{"formula": "tetragonal Ca2Ir5SnSi2", "sg": "P4/mbm, No. 127", "xc": "r2SCAN", "calculated electronic band gap Eg with SOC included [eV]": 0.00}
{"formula": "TaAlB4", "sg": "Immm", "xc": "r2SCAN", "calculated electronic band gap Eg with SOC included [eV]": 0.00}
{"formula": "hexagonal Sc2Sn", "sg": "P63/mmc, No. 194", "xc": "r2SCAN", "calculated electronic band gap Eg with SOC included [eV]": 0.00}
{"formula": "cubic Rb4CaCd3Br12", "sg": "Im-3m, No. 229", "xc": "HSE06", "calculated electronic band gap Eg with SOC included [eV]": 2.93}
{"formula": "monoclinic Pt3Te2", "sg": "C2/c, No. 15", "xc": "HSE06", "calculated electronic band gap Eg with SOC included [eV]": 0.00}
{"formula": "Th4PSe2S", "sg": "P2/m", "xc": "r²SCAN+rVV10", "calculated electronic band gap Eg with SOC included [eV]": 0.00}
{"formula": "hexagonal ThHg2", "sg": "P63/mmc, No. 194", "xc": "r2SCAN", "calculated electronic band gap Eg with SOC included [eV]": 0.00}
{"formula": "tetragonal CaPd8Pt4", "sg": "I4/mmm, No. 139", "xc": "r2SCAN", "calculated electronic band gap Eg with SOC included [eV]": 0.00}
{"formula": "tetragonal ThCuPO", "sg": "P4/nmm, No. 129", "xc": "HSE06", "calculated electronic band gap Eg with SOC included [eV]": 0.00}
{"formula": "monoclinic La8PdSn2", "sg": "C2/m, No. 12", "xc": "r2SCAN", "calculated electronic band gap Eg with SOC included [eV]": 0.00}
{"formula": "monoclinic Ac3OsBr3", "sg": "P21/m, No. 11", "xc": "r²SCAN+rVV10", "calculated electronic band gap Eg with SOC included [eV]": 0.00}
{"formula": "TiSiTe", "sg": "P4/nmm", "xc": "HSE06", "calculated electronic band gap Eg with SOC included [eV]": 0.00}